Crystal, Symmetry, Functional, Calculated band gap [eV]
monoclinic Sr2NiPtO6, P21/c, DFT-HSE06, 0.48
cubic K3SbS4, I-43m, DFT-HSE06, 3.37